Computed values

* LaAlO3 in the amorphous state, reaction La-O + H2 → La-H + H-O of one molecule with one La-O bond, breaking one 2.22 Å bond picked to give a low-energy product, where the target La has 6 bonds to O and the outgoing O has 3 to La, the breaking one meeting the others at 118° and 127°: r2SCAN+rVV10 (remark: this method missed its lab check on reaction energies; a learned potential made the glass; the search is unsure in glasses with a metal; the attacked bond doesn't fully break) E(product) − E(empty glass) − E(free molecule) -0.21 eV
* (0001)-oriented α-Al2O3 with a hydroxylated surface, 15.3 bridge-bonded OH per nm², reaction O-H* + Co(iPr-amd)2 → O-Co(iPr-amd)* + HiPr-amd (first ligand exchange; iPr-amd = N,N'-diisopropylacetamidinato), lateral cell area of 1.37 nm²: ωB97M-V//r2SCAN+rVV10 (remark: not checked against measurements) reaction energy with both reactants and products at infinite separation -0.19 eV, overall reaction energy at the best site found, separated reactants to separated products -0.73 eV, energy change from separated reactants to products still adsorbed on the surface -1.43 eV, desorption energy of the gas-phase product 1.25 eV
* hydroxylated rutile SnO2(110) (4.7 terminal OH nm⁻², 4.7 bridging OH nm⁻²), reaction O-H* + GaCl3 → O-GaCl2* + HCl (first ligand exchange), lateral cell area of 1.29 nm²: RPBE//r2SCAN+rVV10 (remark: not checked against measurements; sensitive to the slab's thickness) reaction energy with both reactants and products at infinite separation 0.36 eV, overall reaction energy at the best site found, separated reactants to separated products 0.11 eV, energy change from separated reactants to products still adsorbed on the surface 0.32 eV, desorption energy of the gas-phase product 0.04 eV
* the reaction Al(C2H5)I* → Al(C2H5)* + I* on Al/Cu-terminated θ-CuAl2(101): r2SCAN+rVV10//rev-vdW-DF2 (remark: this method puts whole depositions too far uphill) reaction energy relative to isolated adsorbed species, without coadsorbate interactions -0.27 eV
* bare (110) surface of GaAs, etch step *AsH2 + *AsH → *As + AsH3(g) (AsH3 forming from AsH2 and a neighbouring AsH; once the site has reacted with 3 HF), 1.35 nm² slab model: r2SCAN+rVV10 (remark: not checked against measurements; the initial surface may have a lower form; the product's form varies between like surfaces; the reference surface relaxed to a lower form) ΔE_r (final state: separated products) 1.53 eV, energy change to the adsorbed products prior to desorption 0.49 eV
* surface reaction AlCl4* → AlCl3* + Cl* over η2-CuAl(001) (Al/Cu termination, b < c < a setting): optB88-vdW//rev-vdW-DF2 (remark: this method puts whole depositions too far uphill) reaction energy relative to isolated adsorbed species, without coadsorbate interactions -0.33 eV
* hydroxylated monoclinic HfO2(-111) with 2.3 singly coordinated (terminal) OH, 2.3 bridging OH and 2.3 H2O per nm², reaction O-H* + AlMe2(OiPr) → O-AlMe(OiPr)* + CH4 (first ligand exchange), lateral cell area of 1.31 nm²: RPBE//r2SCAN+rVV10 (remark: not checked against measurements) reaction energy with both reactants and products at infinite separation -2.36 eV, overall reaction energy at the best site found, separated reactants to separated products -2.32 eV, energy change from separated reactants to products still adsorbed on the surface -2.21 eV, desorption energy of the gas-phase product -0.16 eV
* H loss from CH2CH* to give CH2C* and H* on the Si-terminated (210) facet of HfSi (axis convention b < c < a): r2SCAN+rVV10//rev-vdW-DF2 (remark: not checked against measurements) reaction energy relative to isolated adsorbed species, without coadsorbate interactions 0.26 eV
* otherwise H-covered Si(001)-2×1 with rebonded SB steps, reaction Br* + H* → HBr(g) (recombinative desorption) at the two atoms of the upper terrace's last dimer (Si-Br and Si-H), 4.73 nm² cell: HSE06-D3(BJ)//r2SCAN+rVV10 (remark: not checked against measurements; a structure isn't fully relaxed) reaction energy including product desorption 3.01 eV
* the reaction CH3CH2I* → CH3CHI* + H* on Rh(111) precovered with 9.9 F per nm², 1.01 nm² cell: r2SCAN+rVV10//rev-vdW-DF2 (remark: not checked against measurements; an adsorbed state may be short-lived; the slab's lower magnetic state isn't used) reaction energy relative to isolated adsorbed species, without coadsorbate interactions 0.25 eV
* HfF4(100) facet, ligand transfer F* + AlCl(CH3)2 → CH3* + AlFCl(CH3), which hands CH3 to a top Hf atom (originally bonded to 6 F; already with 2 CH3 in place of as many F), A = 1.52 nm² per surface cell: HSE06-D3(BJ)//r2SCAN+rVV10 (remark: not checked against measurements; other bonds change too; the product has a lower form) energy of the separated products relative to the separated reactants 1.69 eV, desorption energy of the volatile product 2.21 eV
* bare NiO(100) surface, etch step *OH + *OH → *O + H2O(g) (H2O forming from OH and a neighbouring OH; once the site has reacted with 2 HBr), A = 1.38 nm² per surface cell: HSE06-D3(BJ)//r2SCAN+rVV10 (remark: not checked against measurements; no Hubbard U; the initial surface may have a lower form) reaction energy with the products still adsorbed 1.39 eV
* Ge(100)-(2×1), with one H on each dimer atom, etch step (*Ge)2GeBr2 → the surface without it + GeBr2(g) (GeBr2 leaving; once the site has reacted with 1 HBr), 1.28 nm² cell: RPBE//r2SCAN+rVV10 (remark: r2SCAN+rVV10 missed its lab check on desorption) ΔE_r (final state: separated products) 0.65 eV
* hydroxylated (101) surface of α-cristobalite SiO2, 4.9 OH nm⁻², all single silanols, reaction O-Sb(OEt)2* + O → O-Sb(OEt)(OCHMe)* + OH (hydrogen abstraction by a radical; following O-H* + Sb(OEt)3 → O-Sb(OEt)2* + EtOH; the grafted Sb is bonded to one O of the surface), lateral cell area of 1.63 nm²: rev-vdW-DF2//r2SCAN+rVV10 (remark: not checked against measurements) reaction energy with both reactants and products at infinite separation -0.56 eV
* the reaction SiH2Cl2* → SiH2Cl* + Cl* on Co/Si-terminated CoSi(100) precovered with 3.2 Me-amd per nm², 1.56 nm² cell, Me-amd: N,N'-dimethylacetamidinate: optB88-vdW//rev-vdW-DF2 (remark: not checked against measurements; it may split as it lands; the layer rearranges into a lower form than its reference; the layer has a lower arrangement that the search missed) reaction energy relative to isolated adsorbed species, without coadsorbate interactions -0.83 eV
* HI(ads) → H(ads) + I(ads) on Ru(0001) at 11.8 nm⁻² O precoverage, lateral cell area: 1.02 nm²: RPBE//rev-vdW-DF2 (remark: not checked against measurements) reaction energy relative to isolated adsorbed species, without coadsorbate interactions -0.61 eV